First-principles data

Crystal, Space group, Theory, Result
Sn3GeO8, "Immm, No. 71", r2SCAN, "1D RMS atomic displacement (O, 0 K) 5.2 pm; 1D RMS atomic displacement (O, 300 K) 7.1 pm; 1D RMS atomic displacement (Ge, 0 K) 3.3 pm; 1D RMS atomic displacement (Ge, 300 K) 5.5 pm; 1D RMS atomic displacement (Sn, 0 K) 2.9 pm; 1D RMS atomic displacement (Sn, 300 K) 5.3 pm"
BaYCuS3, "Cmcm, No. 63", r2SCAN, "1D RMS atomic displacement (S, 0 K) 5.1 pm; 1D RMS atomic displacement (S, 300 K) 9.1 pm; 1D RMS atomic displacement (Cu, 0 K) 5.2 pm; 1D RMS atomic displacement (Cu, 300 K) 11.7 pm; 1D RMS atomic displacement (Y, 0 K) 3.9 pm; 1D RMS atomic displacement (Y, 300 K) 8.5 pm"
BaCu2Se2, Pnma, r2SCAN, "1D RMS atomic displacement (Cu, 0 K) 5.5 pm; 1D RMS atomic displacement (Cu, 300 K) 13.3 pm; 1D RMS atomic displacement (Se, 0 K) 4.2 pm; 1D RMS atomic displacement (Se, 300 K) 9.4 pm; 1D RMS atomic displacement (Ba, 0 K) 3.9 pm; 1D RMS atomic displacement (Ba, 300 K) 9.9 pm"
AgCd2GaSe2S2, "Cm, No. 8", r2SCAN, "1D RMS atomic displacement (Ag, 0 K) 5.8 pm; 1D RMS atomic displacement (Ag, 300 K) 19.9 pm; 1D RMS atomic displacement (Cd, 0 K) 5.0 pm; 1D RMS atomic displacement (Cd, 300 K) 16.4 pm"
ScGaO3, "C2/c, No. 15", r2SCAN, "1D RMS atomic displacement (O, 0 K) 5.4 pm; 1D RMS atomic displacement (O, 300 K) 7.6 pm; 1D RMS atomic displacement (Sc, 0 K) 4.1 pm; 1D RMS atomic displacement (Sc, 300 K) 6.7 pm; 1D RMS atomic displacement (Ga, 0 K) 3.6 pm; 1D RMS atomic displacement (Ga, 300 K) 6.5 pm"
Y6MoO12, "R-3, No. 148", r2SCAN, "1D RMS atomic displacement (O, 0 K) 5.6 pm; 1D RMS atomic displacement (O, 300 K) 8.1 pm; 1D RMS atomic displacement (Y, 0 K) 3.6 pm; 1D RMS atomic displacement (Y, 300 K) 6.9 pm; 1D RMS atomic displacement (Mo, 0 K) 3.1 pm; 1D RMS atomic displacement (Mo, 300 K) 6.0 pm"
MgCdSe2, "R3m, No. 160", r2SCAN, "1D RMS atomic displacement (Mg, 0 K) 6.1 pm; 1D RMS atomic displacement (Mg, 300 K) 13.4 pm; 1D RMS atomic displacement (Se, 0 K) 4.7 pm; 1D RMS atomic displacement (Se, 300 K) 12.9 pm; 1D RMS atomic displacement (Cd, 0 K) 4.8 pm; 1D RMS atomic displacement (Cd, 300 K) 14.9 pm"
GaAl3N4, "Pmn21, No. 31", r2SCAN, "1D RMS atomic displacement (N, 0 K) 4.8 pm; 1D RMS atomic displacement (N, 300 K) 5.8 pm; 1D RMS atomic displacement (Al, 0 K) 4.1 pm; 1D RMS atomic displacement (Al, 300 K) 5.5 pm; 1D RMS atomic displacement (Ga, 0 K) 3.4 pm; 1D RMS atomic displacement (Ga, 300 K) 5.5 pm"
Al4B6O15, R3, r2SCAN, "1D RMS atomic displacement (B, 0 K) 5.1 pm; 1D RMS atomic displacement (B, 300 K) 6.8 pm; 1D RMS atomic displacement (O, 0 K) 5.1 pm; 1D RMS atomic displacement (O, 300 K) 7.2 pm; 1D RMS atomic displacement (Al, 0 K) 4.2 pm; 1D RMS atomic displacement (Al, 300 K) 6.0 pm"
Cu2InBS4, "I-4, No. 82", r2SCAN, "1D RMS atomic displacement (In, 0 K) 3.9 pm; 1D RMS atomic displacement (In, 300 K) 9.2 pm"
RaGaSiH, "P3m1, No. 156", r2SCAN, "1D RMS atomic displacement (Ra, 0 K) 3.5 pm; 1D RMS atomic displacement (Ra, 300 K) 9.7 pm"
InAlSb2, "I-42d, No. 122", r2SCAN, "1D RMS atomic displacement (Al, 0 K) 5.5 pm; 1D RMS atomic displacement (Al, 300 K) 10.9 pm; 1D RMS atomic displacement (In, 0 K) 4.3 pm; 1D RMS atomic displacement (In, 300 K) 11.8 pm; 1D RMS atomic displacement (Sb, 0 K) 4.0 pm; 1D RMS atomic displacement (Sb, 300 K) 10.5 pm"
IrSbTe, "P213, No. 198", r2SCAN, "1D RMS atomic displacement (Sb, 0 K) 3.1 pm; 1D RMS atomic displacement (Sb, 300 K) 6.0 pm; 1D RMS atomic displacement (Te, 0 K) 3.1 pm; 1D RMS atomic displacement (Te, 300 K) 5.9 pm; 1D RMS atomic displacement (Ir, 0 K) 2.7 pm; 1D RMS atomic displacement (Ir, 300 K) 5.4 pm"
Cu2CdSiTe2Se2, "Fmm2, No. 42", r2SCAN, "1D RMS atomic displacement (Cd, 0 K) 4.7 pm; 1D RMS atomic displacement (Cd, 300 K) 13.6 pm; 1D RMS atomic displacement (Te, 0 K) 3.9 pm; 1D RMS atomic displacement (Te, 300 K) 10.6 pm"
In2S3, "R-3c, No. 167", r2SCAN, "1D RMS atomic displacement (S, 0 K) 5.1 pm; 1D RMS atomic displacement (S, 300 K) 9.4 pm; 1D RMS atomic displacement (In, 0 K) 4.1 pm; 1D RMS atomic displacement (In, 300 K) 10.1 pm"
tetragonal PtS, -, r2SCAN, "1D RMS atomic displacement (S, 0 K) 4.1 pm; 1D RMS atomic displacement (S, 300 K) 7.1 pm; 1D RMS atomic displacement (Pt, 0 K) 3.0 pm; 1D RMS atomic displacement (Pt, 300 K) 7.2 pm"